hexagonal PtPd (space group P-6m2, no. 187), (11-20) facet, 12.2-Å-thick slab by HSE06 hybrid DFT -> work function 5.05 eV
trigonal Hf3TiSe4Te4 (space group P3m1, no. 156), Ta_{Hf} (next to 3 Se and 3 Te), substitution level 1/9 by rev-vdW-DF2 (remark: doubtful: it includes the strain energy of another functional's geometry) -> energy of substitution 1.97 eV
tetragonal Y5IrZn4 (space group P4/mmm, no. 123), (110) facet, 9.9-Å-thick slab by HSE06 hybrid DFT (remark: doubtful: it includes the strain energy of another functional's geometry) -> surface energy σ 1.16 J m⁻²
hexagonal LaZrNi8B2 (space group P6/mmm, no. 191), Zn_{Ni} (12-fold site), substitution level 1/24 by v2-sregTM -> DOS within ~0.4 eV of E_F 0.631 states/eV per atom
rhombohedral BeCd4SSe4 (space group R3m, no. 160), (11-20) facet, 6.2-Å-thick slab by HSE06 hybrid DFT -> ionization potential 6.26 eV
rhombohedral Ru2Ir2Co (space group R3m, no. 160) by r2SCAN meta-GGA (remark: doubtful) -> V/N 13.4 A^3/atom
monoclinic Ag4Cu2Al7In (space group Cm, no. 8), pair in the far arrangement by r2SCAN+SOC -> DOS within ~0.4 eV of E_F 0.319 states/eV per atom
monoclinic Ga3AlBAs5 (space group Cm, no. 8), (010) facet, 7.7-Å-thick slab by DFT (PBEsol) -> surface energy σ 0.68 J m⁻²
TiIrPt2 (space group P4/mmm), Ag substituting for Pt, 1 in 16 by r2SCAN meta-GGA -> a 3.863 Å, lattice parameter c 3.964 Å, mean distance between the dopant and its 12 nearest neighbours 2.778 Å, ΔV_atom/V_atom 0.390 %
Sr3Mg2As4 (space group C2/m) by PET-OMat-S (machine-learned potential) -> V/N 27.0 A^3/atom
tetragonal Pd2AuAl (space group P4/mmm, no. 123), Cu_{Pd}, substitution level 1/16 by PET-MAD-S 1.6 (machine-learned potential) -> energy of substitution 1.01 eV
cubic Cs2LiFeCl6 (space group Fm-3m, no. 225), (110) facet, 14.1-Å-thick slab by PET-OMat-S (machine-learned potential) (remark: not the ground state) -> surface energy σ 0.11 J m⁻²
monoclinic IrGeSe (space group P21, no. 4) by r2SCAN meta-GGA -> a 6.166 Å, b 6.130 Å, lattice parameter c 6.267 Å, ρ 10.55 g/cm3, ⟨d_NN⟩ 2.441 Å, lattice angle β of the conventional cell 113.9 °
rhombohedral BaSrIrGa (space group R3m, no. 160) by DFT (PBEsol) -> formation enthalpy -0.40 eV per atom
monoclinic CaSe2O5 (space group C2/c, no. 15), (001) facet, 5.4-Å-thick slab by r2SCAN+D3(BJ) -> ionization potential 6.72 eV
monoclinic FePtSb6 (space group C2/m, no. 12) by r2SCAN meta-GGA -> a 13.05 Å, b 9.227 Å, lattice parameter c 9.242 Å